First-principles data

PBE predicts that ordered Sn₀.₅Ge₂.₅N₄ [F-43m] has a conduction-band effective mass of 0.15 m₀.

r²SCAN+rVV10 predicts that PbSnSSe [Amm2] (-3% uniaxial deformation along [100]) has a m_h* (harmonic average over directions) of 0.158 m₀, a strain energy of 4.594 meV atom⁻¹ and a tension-positive uniaxial stress of -1.841 GPa.

PBEsol gives GaAlSb2 [P3m1] a min. optical phonon freq. at Γ (imag. as negative) of 37.58 cm-1.

HSE06 predicts that BN [Fmm2] (1 GPa) has a calculated VBM–CBM gap of 4.45 eV. Experiment gives BN (hexagonal, P63/mmc) at ambient pressure a band gap of 5.97 eV (bulk).

PBE+U gives NaFeHf₂F₁₁ [C2/m] an atomic volume of 14.7 Å³/atom.

GLLB-SC predicts that Sr₂H₂ClBr [P4mm] has a m_h* (harmonic average over directions) of 0.938 m₀.

PET-MAD-S 1.6 (machine-learned potential) gives YInGa₄Al₂N₈ [Pm] (-1.2% uniaxial deformation along [100]) a strain energy of 1.316 meV atom⁻¹ and a tension-positive uniaxial stress of -2.786 GPa.

LAK predicts that a 2D sheet of ordered SnS₁.₅Se₀.₅ has a calculated VBM–CBM gap of 1.74 eV.

SevenNet-l3i5 (machine-learned potential) predicts that β-Ti (remark: doubtful: the cell is unstable against strain in DFT) has a K_0 of 102 GPa. In experiments on Ti (Im-3m), the bulk modulus is 89.6 GPa (β, adiabatic, just above the α-β transformation temperature).

PBE gives Mn3ZnN [Pm-3m] (-2% biaxial strain in the (001) plane) a mean density of states in a window of roughly ±0.2 eV centred on E_F of 0.772 states/eV per atom, a spin polarization near the Fermi level of -16.13 % and a maximum site-projected spin moment of 1.385 μB. Measurements on unstrained Mn3ZnN (cubic, Pm-3m) find an ordered moment of 0.617 μB (for Mn, 4.2 K, Mn I site).

LDA gives TiCo [Pm-3m] a mean density of states in a window of roughly ±0.2 eV centred on E_F of 1.332 states/eV per atom, a mean magnitude of the group velocity on the Fermi surface of 3.236 10⁵ m/s and a maximum site-projected spin moment of 0.000 μB.

GW (G0W0@LDA) predicts that InAlPSb [Pmm2] has a calculated VBM–CBM gap of 0.51 eV.